First-principles data

[HISS] N_O-H complex near the amorphous Al2O3/bixbyite In2O3(001) interface, 0.1 Å into the bixbyite In2O3 from interface 1 (remark: one site in one model; not checked against measurements): energy required to remove the H atom to a free neutral atom at fixed defect charge 0 = 4.76 eV, E_b vs. free H atom (E_F = E_c of bixbyite In2O3, > 0 if bound) = 4.06 eV
[transition-state theory on r2SCAN+rVV10] hydroxylated monoclinic ZrO2(-111), with 4.5 bridging OH per nm², carrying the product of MoCl5 → MoCl4* + Cl*, H2 adsorbed, 1.33 nm² cell (remark: not checked against measurements; the precursor's own reaction is doubtful; the reference surface relaxed to a lower form): base-10 logarithm of the rate constant for desorption of the intact molecule in s⁻¹ at 450 °C = 13.2
[r²SCAN] wurtzite AlN (space group P63mc), interstitial O, charge 0 (remark: such values missed their lab check, which had only other elements): Al 2p E_B(defective) − E_B(pristine) in the initial-state picture for an atom 4.0 Å from the defect centre = -0.19 eV
[ωB97M-V without VV10//ωB97X-D3(BJ)] gaseous S(O)H2, name: dihydridooxosulfur (remark: not checked against measurements): rotationally averaged electronic polarisability in the static limit = 4.09 Å3
[PBEsol] 4H-carborundum, phosphorus dopant on a silicon site (P_Si), 4H polytype, quasi-cubic (k) Si site, charge +1: P self-force constant along the softest principal axis = 29.3 eV/Å², intermediate principal on-site spring constant k_mid of phosphorus = 29.7 eV/Å², on-site force constant of P along the stiffest direction = 29.7 eV/Å²
[PBEsol + Landauer transport] Cl substituting for Ni at the Σ3 (111)[1-10] symmetric tilt grain boundary in CsCl-type NiAl, 3.52 solute atoms per nm² (remark: the same calculation in r2SCAN missed its lab check on pure metals' clean boundaries; the solute changed the boundary's structure; may not be converged): added area-specific resistance vs. the undoped boundary = 1.14 fΩ m², specific resistance = 1.82 fΩ m², average electron reflection coefficient = 66.4 %, Landauer–Büttiker conductance per unit area = 0.3649 ×10¹⁵ S/m²
[PBE0-D3(BJ) on r2SCAN+rVV10 geometries] amorphous SiBCN with 8% H (modelled as Si28B24N54C8H10), one CH4 molecule, at one cell's lowest site, centred 3.09 Å from the nearest atom of the undisturbed glass, closest contact H to H 2.58 Å (remark: not checked against measurements; the glass is a bond-switching model; for the intact gas, which may also react with the glass): incorporation energy relative to the isolated gas species (negative if bound) = -0.46 eV
[r2SCAN+rVV10//rev-vdW-DF2] SiBrI2* → SiI2* + Br* on the Si/Ti-terminated C54-TiSi2(131) surface (lattice parameters a < b < c) (remark: the same calculation in rev-vdW-DF2 missed its lab check): transition-state energy relative to the adsorbed reactant = 0.18 eV
[ωB97M-V/SMD//B3LYP-D4 with 12 explicit outer waters] aqueous-phase C6H19N4⁺, singlet, protonated at amine N; ligand, in any protonation state: triethylenetetramine: ⟨Σq_IAO⟩ of the outer waters = -0.14 e
[r2SCAN on r2SCAN+rVV10 geometries] amorphous HfO2 bearing 6.7 OH groups per square nanometer, O atom (bonded to C and Si, and to Hf of the surface; one of 2 alike) of intact adsorbed Si(OEt)4, coverage 0.84 per nm² (remark: one small patch, and a learned potential made the glass; a bond of the surface opens): Bader atomic charge q(O) in the electronic ground state = -1.38 e, Bader charge of O with the core hole (hole charge included) = -0.81 e, screening electrons gained by the adsorbate with the core hole (Bader count, which overstates charge transfer) = 0.15, initial-state ΔBE(O 1s) range across like atoms (max − min) = 0.11 eV
[rev-vdW-DF2] CHC adlayer on Si-terminated CoSi2(111), 1.12 nm² cell (remark: not checked against measurements): mean reaction energy per adsorbate for forming the adlayer from CH4(g) and H2(g), at 0.9 nm⁻² = 3.26 eV, mean reaction energy per adsorbate for forming the adlayer from CH4(g) and H2(g), at 2.7 nm⁻² = 3.27 eV, mean reaction energy per adsorbate for forming the adlayer from CH4(g) and H2(g), at 3.6 nm⁻² = 3.29 eV, mean reaction energy per adsorbate for forming the adlayer from CH4(g) and H2(g), at 4.5 nm⁻² = 3.39 eV, mean reaction energy per adsorbate for forming the adlayer from CH4(g) and H2(g), at 5.4 nm⁻² = 3.51 eV, mean reaction energy per adsorbate for forming the adlayer from CH4(g) and H2(g), at 6.3 nm⁻² = 3.57 eV
[r2SCAN+rVV10] otherwise clean Si(001)-2×1 with one P atom replacing the atom at the nearest equivalent top site not bonded to the site, reaction SiH2* → SiH* + H* (decomposition of an adsorbed fragment; the group's H moves to a surface Si atom that is two bonds from its site) bridging the two atoms of one dimer (Si and Si), 2.36 nm² cell: R(H-Si) in the transition-state geometry, new bond = 1.68 Å, TS bond length of the Si–H bond that is cleaved = 1.97 Å, lower bound on ν_imag at the transition state = 906 1/cm
[r2SCAN+rVV10] single Mo adatom on bare Si0.5Ge0.5(100), with buckled dimers (p(2×2)), unreacted with the surface (remark: this method missed its lab check; may include a change of the surface itself; rests on an intact structure that is metastable against reacting with the surface): single-atom adsorption strength relative to the gas-phase atom (higher = more strongly bound) = 3.85 eV
[LAK ΔSCF on r2SCAN geometries] amorphous form of InGaZnO4, In atom (with a share of the trapped electrons; neighbours O at 2.17, 2.18, 2.22 and 2.25 Å; nearest metal In at 2.94 Å; 3.19 Å from the defect) at interstitial H (charge -1; as a hydroxyl; nearest metals Zn at 2.2 Å, Ga at 2.2 Å, Ga at 2.6 Å, Zn at 2.8 Å and In at 3.1 Å) (remark: not checked against measurements; a learned potential made the glass; metals trap two of the electrons, and in HSE06 such forms are almost never as stable as charge +1; includes a lasting rearrangement of the glass; without the cell's charged background, about 0.2 eV higher per unit of positive charge): In 3d core-level shift (CLS) from the mean In binding energy in the pristine film = -0.06 eV
[r²SCAN] amorphous oxide with a metal composition of In:Ga:Zn = 5:1:3, interstitial H (charge 0; as H on metal; nearest metals Zn at 1.8 Å, In at 2.0 Å, In at 2.7 Å, Zn at 2.9 Å and Zn at 3.6 Å) (remark: not checked against measurements; a learned potential made the glass; the structure isn't a minimum in HSE06; this form is never the stable one in HSE06): rms width of the whole ESR spectrum from In, Ga and H hyperfine coupling = 17.0 mT, standard deviation of the complete electron paramagnetic resonance line shape from hyperfine coupling to all indium, gallium and hydrogen nuclei but the single largest contributor = 11.1 mT, spin-density participation ratio normalised to a cell of about 170 atoms = 0.048
[rev-vdW-DF2] reaction Mo(CH2CHCH2)Cp(CO)2* → Mo(CH2CHCH)Cp(CO)2* + H* on Mo(110) (remark: this method missed its lab check; it probably has a faster way to split): transition-state energy relative to the adsorbed reactant = 0.79 eV, transition-state level on the energy profile, with the gas-phase reactant as zero = -4.38 eV
[r²SCAN] hydrogen interstitial (H_i) in a-In-Ga-Zn-O with In:Ga:Zn = 2:1:1, mean over sites, Fermi level at the conduction band minimum, against ½H2 (remark: a learned potential made the glass; not checked against measurements; some of its traps are shallow in r2SCAN, and may ionise in a larger cell): charged-state formation energy (q = -1) = 0.92 eV
[r2SCAN+rVV10 on rescaled PBEsol geometries] Ru (elemental ruthenium) (space group P6_3/mmc), tin as a solute on the (0001) face, unreconstructed, with the B step (close-packed, with a triangular microfacet), on the vicinal (01-19) surface with terraces 10.5 Å wide on average, between A and B steps in turn, one Sn per 8.1 Å of step, relative to Sn in place of a top-layer Ru atom in the terrace's middle (remark: not checked against measurements): substitutional site energy at a step-edge Ru position = -0.34 eV, E_site (solute replacing top-layer Ru at the step foot) = 1.60 eV, site energy E_site as an adatom attached to the step edge (bulk reference for the extra host Ru atom) = 0.07 eV, energy of the terrace adatom site, with the extra Ru atom at its bulk chemical potential = 0.78 eV
[LAK ΔSCF on r2SCAN geometries] amorphous form of Ga2O3, O atom (neighbours Ga at 1.83 Å (which has 4 O), Ga at 1.86 Å (4 O), Ga at 1.96 Å (6 O); 3.93 Å from the defect) at an O vacancy holding one H (charge -1; as H on metal; the missing O was bonded to 4 Ga; nearest metals Ga at 1.2 Å, Ga at 1.5 Å, Ga at 3.2 Å, Ga at 3.4 Å and Ga at 3.4 Å) (remark: not checked against measurements; a learned potential made the glass; metals trap two of the electrons, and in HSE06 such forms are almost never as stable as charge +1; without the cell's charged background, about 0.2 eV higher per unit of positive charge): O 1s core-level shift (CLS) from the mean O binding energy in the pristine film = -0.57 eV
[HSE06 on r2SCAN+rVV10 geometries] AlN with dual cation substitution by Mg (16.7%) and Ta (8.33%) in the layered-hexagonal (h-BN-type) phase, layers held planar, clamped to the wurtzite phase's (0001) plane at -1% biaxial strain, one quasi-random Al36Mg8Ta4N48 cell (remark: not checked against measurements): valence band offset (this phase's VBM minus the wurtzite film's, aligned on the anions) = 0.96 eV, conduction band offset (this phase's CBM minus the wurtzite film's, aligned on the anions) = -0.63 eV
[r2SCAN-D4/SMD//B3LYP-D4] H2SO4-mediated hydrolytic B-O cleavage of B(OH)2-OSi(OH)3 (a cluster representing borosilicate glass) in water, 3 further explicit waters, etchant at 1 mol/L, its parts already together, associative path (remark: this method missed its lab check; in ωB97M-V/SMD it lies below a neighboring minimum, so is no barrier from that side): free energy at 25 °C of the second activated complex (2 hydrogen transfers) relative to the sum of the individual reactant free energies = 34.6 kJ mol⁻¹
[BEEF-vdW on rev-vdW-DF2 geometries] bare rutile TiO2(110), ordered monolayer of the thiol C4H10S (R-SH → RS* + H*, R = butyl, H* on a surface anion) (remark: not checked against measurements; sensitive to the slab's thickness; a small difference, which magnifies errors; at one density or more, not every molecule is bonded to the surface; at one density or more, protons moved, so the layer isn't quite the equation's product): differential reaction energy per molecule from 3.49 to 5.23 molecules/nm² (negative = favorable) = -0.2 eV
[RPBE] GaN (gallium mononitride) (space group P6_3mc), ordered alloy formed by replacing 1 out of every 8 Ga atoms with Cd, wurtzite structure, neutral Ga7CdN8 cell of symmetry P3m1: mean a-axis lattice parameter in terms of the host cell = 3.284 Å, mean c lattice constant per host cell = 5.397 Å
[LAK on r2SCAN geometries] amorphous Ga-Zn oxide (Ga:Zn = 1:1), Zn atom (bonded to 4 O; 3.46 Å from the defect) at interstitial H (charge -1; as a hydroxyl; nearest metals Ga at 2.4 Å, Zn at 2.4 Å, Zn at 2.7 Å, Zn at 3.1 Å and Zn at 3.2 Å) (remark: such values missed their lab check; a learned potential made the glass; metals trap two of the electrons, and in HSE06 such forms are almost never as stable as charge +1; includes a lasting rearrangement of the glass): ⁶⁷Zn quadrupolar coupling constant C_Q = 28.7 MHz